First-principles data

[hybrid DFT (HSE06)] CuHgZnGaTe4 (I-4): calculated band gap E_g = 1.16 eV